PbZn6S7 (R3m) by r²SCAN -> mean electron mass 1.09 electron masses
AlGa4NP4 (P1), -2.4% biaxial strain in the (001) plane by r²SCAN -> mean electron mass 0.34 electron masses
CH4N2S (P21212), at 0.5 GPa by LDA -> mean electron mass 1.16 electron masses
YAlCl6 (C2) by rev-vdW-DF2 (remark: doubtful) -> mean electron mass 1.23 electron masses
PbBi2O6 (P-31m) by r²SCAN -> mean electron mass 0.39 electron masses
As6S2Te7 (C2/m) by r2SCAN+D3(BJ) (remark: doubtful: the gap is so narrow that the bands may be inverted) -> mean electron mass 0.17 electron masses
C22H12S4 (P-1), at 3 GPa by LDA -> mean electron mass 2.94 electron masses
Bi6O8Se (R-3) by r²SCAN -> mean electron mass 0.50 electron masses
KRb2Ag3BiSb (R3m) by optB88-vdW -> mean electron mass 0.27 electron masses
Lu8O8H7F (R3m), at 20 GPa by HSE06 -> mean electron mass 0.81 electron masses
Sr3As2 (R-3c) by HISS -> mean electron mass 0.21 electron masses
KLiCrO4 (I-4), +1% biaxial strain in the (001) plane by GGA-PBEsol (remark: doubtful) -> mean electron mass 4.47 electron masses
InSiO3 (P-31m), -3% uniaxial strain along [1-100], other dimensions held by GGA-PBEsol -> mean electron mass 0.33 electron masses
Tl2SeCl4Br2 (I4/mmm) by SCAN -> mean electron mass 0.57 electron masses
CaZrP2O8 (C2/m) by LDA -> mean electron mass 1.55 electron masses
AlInPSb (Pm) by MS-B86bl -> mean electron mass 0.14 electron masses
MgLa2TiO6 (R-3) by r²SCAN -> mean electron mass 2.32 electron masses
ordered Mg0.4Zn0.6Te (Imm2) by r²SCAN -> mean electron mass 0.15 electron masses
NaCu2VS4 (P-42m), +2.4% uniaxial strain along [110] by TM -> mean electron mass 2.97 electron masses
C12H12Cl4N2Pt (P-1) by HISS -> mean electron mass 0.94 electron masses
Sr3PbH2 (Cmcm) by r²SCAN -> mean electron mass 0.23 electron masses
Ag2CdSiSSe3 (Cm) by GAM -> mean electron mass 0.12 electron masses
Ag2MgI4 (Cmmm) by r²SCAN -> mean electron mass 0.28 electron masses
CaCdPH (P63mc), +1% biaxial strain in the (0001) plane by LDA -> mean electron mass 0.45 electron masses
Na4CdAs2 (R-3m), +2.4% biaxial strain in the (0001) plane, other dimensions held by optB88-vdW (remark: doubtful: the differences between the cells may be largely numerical noise or rounding) -> mean electron mass 0.14 electron masses
Pb5CdS3Te3 (P3m1) by r2SCAN+rVV10 -> mean electron mass 0.27 electron masses
Ag2BiScSe4 (Amm2) by GGA-PBEsol -> mean electron mass 0.44 electron masses
tetragonal YNbO4 (I41/a), -2% biaxial strain in the (001) plane by r²SCAN -> mean electron mass 2.31 electron masses
C2H8MnN2O4Te2 (P21/c), at 8 GPa by rVV10 -> mean electron mass 0.63 electron masses
WO3 (P-421m), -0.8% uniaxial strain along [001] by LAK (remark: doubtful) -> mean electron mass 0.41 electron masses [experiment: unstrained WO3 (P21/c): electron mass = 0.9 m_e (298 K, approximate value)]
Mg2Cu4SiGeS6Se2 (Cm), at 20 GPa by OFR2 -> mean electron mass 0.42 electron masses
C3NH5I, nanosheet, on the lattice of C3NH5Br by r²SCAN (remark: doubtful: two programs disagree under PBEsol) -> mean electron mass 5.49 electron masses